First-principles data

Q: What does r²SCAN give for the (211) surface of YCu (Pm-3m)?
A: The E_vac − E_F is 3.07 eV.